First-principles data

optB88-vdW predicts that the (11-20) surface of RbSnInCl6 (space group P312) (14.1 Å film) (remark: doubtful: it includes the strain energy of another functional's geometry) has a surface energy of 0.18 J/m^2. r²SCAN+D3(BJ) gives tetragonal BaCu2P2(1 0 0) surface (space group P4/nmm) (8.5 Å film) a surface energy of 1.01 J/m^2. DFT-PBEsol gives monoclinic La2FeCoCGe2(0 1 0) surface (space group Cm) (10.1 Å film) a surface energy of 1.76 J/m^2. DFT (LDA) gives the (100) surface of U2Ir2Sn (space group P4/mbm) (7.6 Å film) (remark: doubtful: it includes the strain energy of another functional's geometry) a surface energy of 2.07 J/m^2. DFT (LDA) predicts that trigonal RuIr2Co2(10-10) surface (space group P-3m1) (4.6 Å film) (remark: doubtful: it includes the strain energy of another functional's geometry) has a surface energy of 3.74 J/m^2. optB86b-vdW gives tetragonal MoCu(1 1 0) surface (space group P4/mmm) (5.4 Å film) (remark: doubtful: it includes the strain energy of another functional's geometry) a surface energy of 2.88 J/m^2. r²SCAN+rVV10 gives tetragonal MgSc2Pd3(1 0 1) surface (space group P4/mmm) (9.3 Å film) a surface energy of 1.86 J/m^2. DFT-PBEsol predicts that hexagonal Mg2Ni3As(10-10) surface (space group P6_3/mmc) (8.6 Å film) has a surface energy of 1.65 J/m^2. PET-OMat-S (machine-learned potential) predicts that the (110) surface of Sc2IrAg (space group Fm-3m) (6.9 Å film) has a surface energy of 1.17 J/m^2. DFT-r2SCAN predicts that hexagonal SrCaGe(10-10) surface (space group P-62m) (6.9 Å film) has a surface energy of 0.74 J/m^2. HISS predicts that tetragonal Co4Zn(1 0 1) surface (space group I4/m) (8.9 Å film) (remark: doubtful: it includes the strain energy of another functional's geometry) has a surface energy of 1.45 J/m^2. DFT-r2SCAN gives the (100) surface of Pb4SnS5 (space group I4/m) (9.3 Å film) (remark: doubtful: the cells may differ in a second way, such as a distortion that only some of them made, so their differences needn't come from the stated change) a surface energy of 0.29 J/m^2. rigid-ion Morse (force field) gives the (010) surface of ScAlO3 (space group P21/m) (8.1 Å film) a surface energy of 1.93 J/m^2. DFT-HSE06 gives trigonal NiPt(11-20) surface (space group P3m1) (6.7 Å film) (remark: doubtful: it includes the strain energy of another functional's geometry) a surface energy of 1.90 J/m^2. DFT-HSE06 predicts that rhombohedral Pb3CdTe4(11-20) surface (space group R-3m) (9.0 Å film) has a surface energy of 0.16 J/m^2. DFT (LDA) gives rhombohedral ordered In0.25Al0.75As0.5Sb0.5(11-20) surface (space group R3m) (8.5 Å film) (remark: doubtful: it includes the strain energy of another functional's geometry) a surface energy of 0.69 J/m^2.